{"formula": "corundum (aluminum oxide)", "case": "Ca–H complex (Ca_Al–H_i), charge +1, spin 1/2, about C1 symmetry, nucleus: O with 3 Al at 1.85 to 1.94 Å, 1 Ca at 2.08 Å and 1 O at 2.10 Å, 2.1 Å from the atom with the most spin", "xc": "r2SCAN on HSE06 geometries", "remark": "in a test radical the isotropic part was over 25% off the all-electron value", "isotropic hyperfine interaction with the oxygen-17 nucleus [MHz]": -92.3, "anisotropic ¹⁷O hyperfine coupling constant b (A∥ = a + 2b) [MHz]": -61.6}
{"formula": "m-hafnia", "case": "C–Sc complex (CO–ScHf), charge 0, spin 1/2, on the O site with 3 Hf at a mean 2.08 Å, about C1 symmetry, nucleus: O with 1 C at 1.39 Å, 1 Sc at 2.11 Å and 2 Hf at 2.23 to 2.73 Å, 1.39 Å from the atom with the most spin", "xc": "r2SCAN on HSE06 geometries", "remark": "in a test radical the isotropic part was over 25% off the all-electron value", "isotropic hyperfine interaction with the oxygen-17 nucleus [MHz]": -24.2, "anisotropic ¹⁷O hyperfine coupling constant b (A∥ = a + 2b) [MHz]": -17.4}